- loss of one H atom from adsorbed RuH2(PF3) to the Ru(0001) surface, leaving RuH(PF3)* and H*: harmonic transition-state theory on RPBE//rev-vdW-DF2 (remark: a bond is so stretched that an adsorbate may be little more than its pieces; a ligand is bound by another atom than usual; the barrier may be too low, as DFT didn't follow the whole path) base-10 logarithm of the per-site reverse rate constant in s⁻¹ at 300 °C and unit coverages 10.4
- NH3* + Cl* -> NH2* + HCl* step on the Al-terminated RuAl(100) slab: harmonic transition-state theory on optB88-vdW//rev-vdW-DF2 (remark: the same calculation in rev-vdW-DF2 missed its lab check on barriers) base-10 logarithm of the per-site reverse rate constant in s⁻¹ at 300 °C and unit coverages 10.9
- loss of a C atom from CHC* to the Si-terminated CoSi2(111) surface, leaving CH* + C*: harmonic transition-state theory on RPBE//rev-vdW-DF2 (remark: the surface itself rearranges) base-10 logarithm of the per-site reverse rate constant in s⁻¹ at 300 °C and unit coverages 11.6
- surface decomposition of CH3C(CH2)CH3* to CH3C(CH)CH3* + H* on the Si termination of TaSi2(10-12): harmonic transition-state theory on RPBE//rev-vdW-DF2 base-10 logarithm of the per-site reverse rate constant in s⁻¹ at 300 °C and unit coverages 4.6, log10 of the reactive sticking coefficient at 300 °C -12.2
- reaction Mo((CH3)3CN)(N(CH3)2)2* → Mo(N(CH3)2)2* + (CH3)3CN* on Mo(111): harmonic transition-state theory on RPBE//rev-vdW-DF2 (remark: a lower minimum than the products' lies just after the saddle) base-10 logarithm of the per-site reverse rate constant in s⁻¹ at 300 °C and unit coverages 10.3
- reaction Ni(tmeda)* + O* → Ni(CH3N(CH3)CH2CHN(CH3)CH3)* + OH* on Ni(111), tmeda: tetramethylethylenediamine: harmonic transition-state theory on r2SCAN+rVV10//rev-vdW-DF2 (remark: the same calculation in rev-vdW-DF2 missed its lab check on barriers) base-10 logarithm of the per-site reverse rate constant in s⁻¹ at 300 °C and unit coverages 6.0
- dissociation of adsorbed Si2Cl6 into adsorbed SiCl2SiCl3 and an adsorbed Cl atom on Ni-terminated δ-Ni2Si(100) (axes b < a < c): harmonic transition-state theory on optB88-vdW//rev-vdW-DF2 (remark: the same calculation in rev-vdW-DF2 missed its lab check on barriers; a pose with a barely broken bond is lower; the saddle is mainly another motion than the bond's breaking) base-10 logarithm of the per-site reverse rate constant in s⁻¹ at 300 °C and unit coverages -3.1
- H2O* + Cl* → HCl* + OH* on the Si-terminated PtSi(011) surface (b < a < c): harmonic transition-state theory on rev-vdW-DF2 (remark: this method missed its lab check on barriers) base-10 logarithm of the per-site reverse rate constant in s⁻¹ at 300 °C and unit coverages 11.7